Calculated properties

Q: What does DFT-r2SCAN give for anti-NiAs-type NbN (-0.8% strain applied along the [1-100] axis)?
A: The density of states within about 0.2 eV of the Fermi level is 0.287 states/eV per atom, the mean Fermi velocity is 4.327 10⁵ m/s, the energy relative to the unstrained cell is 0.493 meV/atom and the uniaxial stress, positive in tension is -2.228 GPa.

Q: What does DFT-PBEsol give for orthorhombic NbTl3S2Se2 (Fmm2, no. 42) (-3.6% (001) biaxial strain)?
A: The volume is 27.0 Å³/atom.

Task: estimate the DFT-PBEsol result for tetragonal HfAl2BaO6 (I-42m, no. 121).
Answer: electron effective mass 1.69 m_e

Q: What does PET-OMat-S (machine-learned potential) give for MnFeCo3Ni3 (P4mm)?
A: The bulk modulus is 168 GPa.